First-principles data

Formula, Space group, Case, Theory, Remark, Result
a-InGaZnO (In:Ga:Zn = 5:1:6), -, "O atom (bonded to 4 In and 1 Zn; to 3 In and 1 Zn without the defect; 2.56 Å from the defect) at an O vacancy holding one H (charge +1; as H on metal; the missing O was bonded to 2 In and 2 Zn; nearest metals In at 1.8 Å, In at 2.1 Å, Zn at 2.4 Å, Zn at 2.7 Å and Zn at 2.9 Å)", DFT (r2SCAN), such values missed their lab check; a learned potential made the glass; includes a lasting rearrangement of the glass, quadrupole coupling C_Q of ¹⁷O 1.36 MHz; field-gradient asymmetry η 0.77
polar orthorhombic (Pca21) HfO2 with Be on 3.12% of the cation sites and compensating vacancies on 1.56% of the O sites, -, "(111) film at 0% biaxial strain, one quasi-random Hf31BeO63 cell, uniform polarization reversal with oxygen crossing the cation planes, through Pbcm", DFT (LDA), not checked against measurements, "switching barrier 166.6 meV per formula unit; energy of the reversed state relative to the start, with the dopants left in place 11.8 meV per formula unit; spontaneous polarization (half the charge switched along c) 69.7 μC/cm²"
α-cristobalite SiO₂(101) slab bearing 4.9 single silanols (≡Si-OH) per square nanometer of surface, -, "band of the symmetric Hf-O stretch of O bonded to two Hf (mixed with the symmetric Hf-O stretch of OH bonded to two Hf; one mode per cell) at the reacting site after the step Hf-O-H* + HfCl4 → Hf-O-HfCl3* + HCl (earlier: HfCl4 binds at O-H and loses Cl as HCl, then H2O replaces the grafted group's Cl with OH, releasing HCl (three times)), cell area 1.6 nm²", DFT-PBEsol, the product may have lower forms, mean length of the stretching bonds 1.954 Å
"rearranged form of bare monoclinic HfO2(001), then modified (O replaced by 2 F: 8.5 per nm²)", -, "recoil ejection of HfF5 from the surface, kick along the outward normal to the group HfF5 as a whole with ligands that it shared with its neighbours, which has 1 Hf-O, 1 Hf-F and 5 F-Hf bonds to the surface and whose Hf lies 1.57 Å below the highest atom, 1.06 nm² cell at 0 K", DFT (r2SCAN), -, length of its Hf-O bond to the surface (before the kick) 2.23 Å; length of its Hf-F bond to the surface (before the kick) 2.08 Å; mean length of its F-Hf bonds to the surface (before the kick) 2.17 Å; mean Hf-F bond length within the group (before the kick) 2.07 Å; total Bader charge of the group (before the kick) -0.79 e; Bader charge of the kicked Hf (before the kick) 2.79 e
Cd-doped cubic BN (F-43m) with 3.12% of the B sites substituted (2.7×10²¹ cm⁻³), -, "without spin-orbit coupling, periodic arrangement of neutral dopant atoms, undoped bulk r2SCAN cell dimensions", DFT (r2SCAN), not checked against measurements; the valence band edge is ill-defined, calculated mean energy of the majority-spin impurity band in the gap (above the valence band edge) 0.41 eV; calculated bottom of the majority-spin impurity band in the gap (above the valence band edge) 0.30 eV; calculated top of the majority-spin impurity band in the gap (above the valence band edge) 0.57 eV; filling of the majority-spin impurity band in the gap 100 %; share on Cd of the majority-spin impurity band in the gap 19 %; share on Cd's neighbors of the majority-spin impurity band in the gap 40 %
rearranged amorphous Si₃N₄ with NH₂ and NH groups, -, "one impact of a neutral 25 eV H atom, incidence along the surface normal, lateral distance 1.12 Å to the N atom 4.2 Å below the top and 0.41 Å to the Si atom 5.2 Å below the top, slab temperature 0 K, at peak projectile force", DFT (r2SCAN), "not checked against measurements; one trajectory, not a mean; a learned potential made the glass", potential energy (relative to the slab at rest and the projectile far away) 18.14 eV
"lone Nb ad-atom directly on InP(110), with no layer in between", -, including reactions with the surface, HSE06+D3(BJ)//r²SCAN+rVV10, "the same calculation in r2SCAN+rVV10 missed its lab check; may include a change of the surface itself; an atom lies within the surface; it reacts with the surface, and a lower structure may well be missing", binding energy against the free atom (positive if bound) 5.60 eV
the reaction Rh(EtCp)(CO)2* → Rh(cyclo[C(CHCH3)CHCHCHCH])(CO)2* + H* on Rh(111) precovered with 5.7 NH per nm², -, 1.57 nm² cell, harmonic transition-state theory on RPBE//rev-vdW-DF2, "may be too fast, as any rise to the separated fragments isn't counted", "log10 of the forward rate constant in s⁻¹ (200 °C) 1.9; log10 of the forward rate constant in s⁻¹ (300 °C) 3.8; log10 of the forward rate constant in s⁻¹ (400 °C) 5.1; log10 of the reaction probability per collision from the gas (300 °C, if the layer doesn't block it) -14.5"
clean wurtzite ZnO(101̄0) slab, -, "ordered monolayer of the sulfonic acid C10H5F17O3S (R-SO3H → RSO3* + H*, R = 1H,1H,2H,2H-perfluorodecyl, H* on a surface anion), Γ = 2.98 molecules nm⁻², 1/cell", optB88-vdW on rev-vdW-DF2 geometries, not checked against measurements, "reaction energy per molecule (from the uncoated surface and the gas, negative if favourable) -4.06 eV"
beta-Ga2O3, C2/m, "S on O's site next to a vacancy of O, on the O site with 3 Ga neighbours at a mean 1.91 Å and the O site with 3 Ga neighbours at a mean 1.87 Å, net spin 1 μB at charge +1 and 0 μB at charge 0, in a metastable form at charge +1", DD-r²SCAN, one charge is never the lowest (negative U); the host also self-traps holes; such values missed their lab check, emission width at 0 K (hole capture at charge 0) 0.49 eV
H-covered Ge(001)-2×1, -, "reaction Ge2H6(g) + H* → GeH3* + GeH4(g) (exchange with a surface group; the molecule's Ge atom gives one of its own H atoms to the leaving group, and takes the surface's) at a surface Sn atom next to Ge, 2.56 nm² cell", transition-state theory on ωB97M-V//r²SCAN+rVV10, not checked against measurements; a lower path may exist, "log10 of the rate of crossing the barrier in s⁻¹ (from the gas at 1 Torr, per free site, 300 °C) -8.9; log10 of the rate of crossing the barrier in s⁻¹ (from the gas at 1 Torr, per free site, 400 °C) -7.1; log10 of the rate of crossing the barrier in s⁻¹ (from the gas at 1 Torr, per free site, 500 °C) -5.7; log10 of the rate constant of crossing the barrier in s⁻¹ (from the adsorbed state, 300 °C) -1.5; log10 of the rate constant of crossing the barrier in s⁻¹ (from the adsorbed state, 400 °C) 0.8; log10 of the rate constant of crossing the barrier in s⁻¹ (from the adsorbed state, 500 °C) 2.5"
anatase TiO2, I41/amd, "Co on Ti's site, charge -1, spin 2, about Cs symmetry, nucleus: O with 2 Ti at 1.87 to 1.94 Å and 1 Co at 2.02 Å, 2.02 Å from the atom with the most spin", hybrid DFT (HSE06), -, principal ¹⁷O hyperfine value (smallest in size) -13.2 MHz; principal ¹⁷O hyperfine value (middle in size) -13.4 MHz; principal ¹⁷O hyperfine value (largest in size) -22.6 MHz; core-polarization part of the isotropic ¹⁷O hyperfine coupling 2.70 MHz